Simulation summary

| formula | functional | free energy of solute segregation to grain boundaries [eV] | strongest segregation energy [eV] | volume change per solute atom [Å³] |
|---|---|---|---|---|
| molybdenum containing dissolved hydrogen at 600 kelvin | DFT-r2SCAN | -0.767 | -0.940 | 3.038 |
| gold containing dissolved technetium at 500 kelvin | DFT-r2SCAN | -0.103 | -0.062 | -0.630 |
| tantalum containing dissolved palladium at 600 kelvin | DFT-r2SCAN | -0.586 | -0.404 | -4.150 |
| copper containing dissolved antimony at 600 kelvin | DFT-r2SCAN | -0.717 | -1.094 | 11.550 |